First-principles data

DFT (PBEsol) gives W2Ni6Mg3Zn (space group I4mm) a formation energy per atom of -0.10 eV atom⁻¹.

DFT (PBEsol) gives HgZn7S7Se (space group P3m1, #156) a mean atomic volume of 20.2 Å3/atom.

DFT (PBEsol) gives Pb2Zn2Se3Te (space group Cm, #8) (remark: without LO-TO splitting) a highest Γ-point phonon frequency of 213 cm^-1.

hybrid DFT (HSE06) gives HfSe2 (space group Pnma, #62) (remark: without LO-TO splitting) a highest Γ-point phonon frequency of 226 cm^-1.

r²SCAN+rVV10 predicts that Hf2MnVPt4 (space group Cmmm, #65) (fixed Mo2MnVPt4 cell) has a magnetic moment per atom of 0.69 μ_B/atom.

r²SCAN+D4 gives Be2CdZn3Te6 (space group P3m1, #156) an average electronic part of the relative permittivity of 7.476 and a directionally averaged long-wavelength refractive index of 2.734.

hybrid DFT (HSE06) gives CaNbNO2 (space group P4mm, #99) a formation energy per atom of -2.38 eV atom⁻¹.

PET-MAD-S 1.6 (machine-learned potential) predicts that In2Al2AsBi3 (space group R3m, #160) has a mean atomic volume of 32.7 Å3/atom.

hybrid DFT (HSE06) gives NiCu (space group Pm-3m, #221) a mean atomic volume of 11.5 Å3/atom.

DFT (r2SCAN) gives Mn3SnAs (space group P-4m2, #115) a magnetic moment per atom of 0.00 μ_B/atom.

GLLB-SC gives InAl2N3 (space group P3m1) (+2% uniaxial strain along [0001]) a calculated lowest direct band-gap energy E_dir of 2.095 eV.

optB86b-vdW gives hcp Ni (space group P63/mmc) (remark: doubtful) a Fermi velocity averaged over the Fermi surface of 1.928 10⁵ m/s.

DFT (r2SCAN) gives NbWAu8 (space group Cmmm, #65) a mean atomic volume of 17.2 Å3/atom.

DFT (r2SCAN) predicts that CaAg2SiSTe3 (space group Cm, #8) has a lowest ω_opt(Γ) (< 0 if imaginary) of 13.87 cm^-1.

DFT (r2SCAN) gives ZnCrF6 (space group R-3, #148) a mean atomic volume of 11.9 Å3/atom.

DFT (r2SCAN) predicts that LaRu2Al2B (space group P4/mmm) has a basal-plane ρe-ph at 300 K of 34.26 μΩ·cm, a c-axis ρe-ph at 300 K of 20.78 μΩ·cm, an electron-phonon coupling constant λ of 0.230 and an average distance an electron travels between collisions at 300 K of 9.080 nm.